Simulation summary

compound, symmetry, system, method, remark, surface energy [J/m2]
Mg5Rh6Sn, Cmmm, "(010) surface, 19.7 Å film", MACE-MPA-0 (machine-learned potential), -, 1.5
Zr₂Ti₂CN₃, "R3m, #160", "(112̄0) slab, 4.7 Å thick", PET-OMat-S (machine-learned potential), -, 2.8
Ni₅Si, "Pmmn, #59", "(010) slab, 10.9 Å thick", DFT-r2SCAN, -, 2.4
Sr3Al2O6, I4/mmm, "(101) surface, 3.7 Å film", DFT-r2SCAN, -, 1.0
Co4Ni, C2/m, "(100) surface, 10.6 Å film", DFT-PBEsol, -, 2.8
SrZnGa₂, "Cmcm, #63", "(001) slab, 10.1 Å thick", MACE-MPA-0 (machine-learned potential), -, 0.8
CuAl2-type Ta2Ni, I4/mcm, "(100) surface, 6.2 Å film", DFT-HSE06, doubtful: it includes the strain energy of another functional's geometry, 3.0
MnGa12, Im-3, "(001) surface, 3.7 Å film", HSE12s, doubtful: it includes the strain energy of another functional's geometry, 0.5
BSi₂As, "I4̄2d, #122", "(110) slab, 9.0 Å thick", PBEsol+D3(BJ), doubtful: it includes the strain energy of another functional's geometry, 2.1
YFeGe, "I4/mmm, #139", "(100) slab, 4.0 Å thick", DFT-HSE06, doubtful: it includes the strain energy of another functional's geometry, 1.4
ScRhSi₃, "Cmmm, #65", "(100) slab, 3.9 Å thick", HSE12s, doubtful: it includes the strain energy of another functional's geometry, 1.6
KFeCl₄, "P2₁/c, #14", "(001) slab, 4.9 Å thick", DFT (LDA), doubtful: it includes the strain energy of another functional's geometry, 0.1
In₂TiO₃, "Pnma, #62", "(100) slab, 12.0 Å thick", DFT-r2SCAN, -, 0.3
RuRh₄Al₅, "P4/mmm, #123", "(101) slab, 11.7 Å thick", DFT-r2SCAN, -, 2.9
YVGe, P4/nmm, "(100) surface, 7.7 Å film", DFT-PBEsol, -, 1.7
Ta₂Nb₂CN, "P3m1, #156", "(112̄0) slab, 6.2 Å thick", DFT-r2SCAN, -, 3.2
WP2, C2/m, "(100) surface, 11.1 Å film", PET-OMat-S (machine-learned potential), -, 1.4
ZrWO₄, "I4₁/amd, #141", "(110) slab, 3.5 Å thick", MS0, doubtful: it includes the strain energy of another functional's geometry, 0.8
Pd₇InGe₂, "I4/mmm, #139", "(100) slab, 8.0 Å thick", DFT-HSE06, doubtful: it includes the strain energy of another functional's geometry, 1.2
K2Sn3Te5, C2/m, "(100) surface, 13.6 Å film", BEEF-vdW, doubtful: it includes the strain energy of another functional's geometry, 0.2
D019 MoIr₃, -, "(0001) slab, 4.4 Å thick", DFT-r2SCAN, -, 2.6
Li₂Ba₂ZrS₅, "C2/m, #12", "(010) slab, 8.0 Å thick", PET-OMat-S (machine-learned potential), -, 0.4
MgNi₄Ga₃, "R3̄m, #166", "(101̄0) slab, 5.9 Å thick", SevenNet-l3i5 (machine-learned potential), -, 1.2
CoNi₄, "I4/m, #87", "(001) slab, 5.2 Å thick", DFT-PBEsol, -, 2.7
SrIrRh₂Ga₄, "R3̄m, #166", "(101̄0) slab, 4.8 Å thick", DFT-r2SCAN, "doubtful: the cells may differ in a second way, such as a distortion that only some of them made, so their differences needn't come from the stated change", 1.4
ZrMo₃C₂N₂, "C2/m, #12", "(010) slab, 4.4 Å thick", r²SCAN+SOC, doubtful: it includes the strain energy of another functional's geometry, 2.7
LaVO₄, "I4₁/a, #88", "(001) slab, 14.8 Å thick", MACE-MPA-0 (machine-learned potential), -, 0.7
scheelite-type CaMoO₄, -, "(001) slab, 8.5 Å thick", PET-MAD-S 1.6 (machine-learned potential), -, 0.5
PtAg₃, "Pm3̄m, #221", "(311) slab, 7.3 Å thick", PET-MAD-S 1.6 (machine-learned potential), -, 1.3
Ru₃Ga₂Al, "Cmmm, #65", "(010) slab, 12.7 Å thick", DFT-PBEsol, -, 2.1
Pt₂NiCu₃, "C2/m, #12", "(100) slab, 11.7 Å thick", GAM, doubtful: it includes the strain energy of another functional's geometry, 1.7
alpha-TiPt, -, "(110) slab, 8.2 Å thick", EAM (force field), -, 2.0